{"formula": "Hf₂LaN₃", "sg": "P3̄m1", "xc": "r2SCAN", "magnetic moment [μB per atom]": 0.00}
{"formula": "Ca3MgSe4", "sg": "Cmmm", "xc": "r2SCAN+rVV10", "shear modulus [GPa]": 38, "Young's modulus [GPa]": 92}
{"formula": "Pd₂Ta", "sg": "I4/mmm", "xc": "LDA", "magnetic moment [μB per atom]": 0.00}
{"formula": "(1 0 0)-oriented Al₂Be₁₃Si₁₃P₂₈ surface", "sg": "P1", "xc": "r2SCAN", "remark": "may be polar", "surface energy [J/m²]": 1.23}
{"formula": "NbSeF₉", "sg": "R3", "xc": "r2SCAN+rVV10", "magnetic moment [μB per atom]": 0.00}
{"formula": "Ni₂LaB₂C", "sg": "I4/mmm", "xc": "r2SCAN", "volume [Å³ per atom]": 11.6}
{"formula": "Bi₂₅RhMg₂₄Li₂Na₂₆", "sg": "P2", "xc": "r2SCAN+rVV10", "density [g/cm³]": 4.96, "energy above competing phases [meV/atom]": 45, "cohesive energy [eV/atom]": 2.35, "states at Fermi level [per eV per atom]": 0.17}
{"formula": "BeTa₃B₅", "sg": "P6̄2m", "xc": "r2SCAN", "volume [Å³ per atom]": 9.3}
{"formula": "NaLi2Tl3Cu2In2S10", "sg": "C2", "xc": "r2SCAN", "calculated band gap [eV]": 0.28}
{"formula": "Ti2MoFe", "sg": "Fm-3m", "case": "(111) surface", "xc": "r2SCAN", "surface energy [J/m²]": 2.41}
{"formula": "Al₄Zn₇Ag₄GeTe₁₆", "sg": "P4̄", "xc": "HSEsol", "magnetic moment [μB per atom]": 0.00}
{"formula": "ScAl7O12", "sg": "R-3", "xc": "r2SCAN", "density [g/cm³]": 3.98, "energy above competing phases [meV/atom]": 36, "cohesive energy [eV/atom]": 6.50}
{"formula": "(0 0 1)-oriented CuPt₁₄Ge surface", "sg": "P2", "xc": "r2SCAN", "surface energy [J/m²]": 1.49}
{"formula": "(0001)-oriented Mo₆K₂N₉ surface", "sg": "P6̄2m", "xc": "r2SCAN", "surface energy [J/m²]": 0.48}
{"formula": "(1 0 0)-oriented SnAgCaKO₄ surface", "sg": "P2₁/c", "xc": "r2SCAN+rVV10", "surface energy [J/m²]": 0.96}
{"formula": "Al₃Pd₄Ge", "sg": "R3", "xc": "r2SCAN", "magnetic moment [μB per atom]": 0.00}
{"formula": "Co₂ReVB₂", "sg": "Pmn2₁", "xc": "r2SCAN", "shear modulus [GPa]": 194, "Young's modulus [GPa]": 488}
{"formula": "HfMgAs₂", "sg": "R3̄m", "xc": "PBEsol", "formation energy [eV per atom]": -0.77}
{"formula": "K15NaZn8Ge8O31(O2)", "sg": "P1", "xc": "r2SCAN", "density [g/cm³]": 3.81, "energy above competing phases [meV/atom]": 18, "cohesive energy [eV/atom]": 4.15}
{"formula": "(1 0 1)-oriented GaY₃C surface", "sg": "Pnma", "xc": "r2SCAN", "surface energy [J/m²]": 1.23}
{"formula": "Pb₄Pt₃Pd", "sg": "P6₃/mmc", "xc": "r2SCAN", "magnetic moment [μB per atom]": 0.00}
{"formula": "CuHgBeAlTe4", "sg": "P2221", "xc": "r2SCAN+rVV10", "formation energy [eV per atom]": -0.33}
{"formula": "SnLa₃C", "sg": "Pm3̄m", "xc": "r2SCAN+rVV10", "volume [Å³ per atom]": 28.1}
{"formula": "YAl3Te6", "sg": "P-31c", "case": "(21-30) surface", "xc": "r2SCAN+rVV10", "surface energy [J/m²]": 0.43}
{"formula": "Cu(NO3)2", "sg": "Pbca", "case": "(100) surface", "xc": "r2SCAN+U+rVV10", "surface energy [J/m²]": 0.26}
{"formula": "AlRe₃HfSc", "sg": "P3̄m1", "xc": "r2SCAN", "bulk modulus [GPa]": 212}
{"formula": "ordered Sc₀.₅Al₀.₅N", "sg": "Pna2₁", "xc": "G0W0 from r2SCAN", "calculated band gap by G0W0 [eV]": 4.76}
{"formula": "HgW₃TaTi", "sg": "P4/nmm", "xc": "r2SCAN", "mean surface energy of the equilibrium shape [J/m²]": 1.30, "share of the equilibrium shape on its main form of face [%]": 66, "flatness of the equilibrium shape": 3.85, "elongation of the equilibrium shape": 1, "sphericity of the equilibrium shape": 0.68, "formation energy of a 5 nm particle [eV per atom]": 0.179}
{"formula": "Rb₃₁GaB₂F₈Br₂₄Cl₆", "sg": "Cmm2", "xc": "r2SCAN+rVV10", "magnetic moment [μB per atom]": 0.00}
{"formula": "BeCd₂CaTe₄", "sg": "I4̄", "xc": "r2SCAN+rVV10", "shear modulus [GPa]": 10, "Young's modulus [GPa]": 28}
{"formula": "Cu₉Na", "sg": "P4/nmm", "xc": "r2SCAN+rVV10", "magnetic moment [μB per atom]": 0.00}
{"formula": "K3Gd3O5NH", "sg": "Cmc21", "xc": "r2SCAN", "remark": "the magnetic order is undecided", "largest atomic moment [μB]": 6.87, "magnetisation [T]": 0.00, "lead of parallel spins over the best other order [meV per magnetic atom]": -4}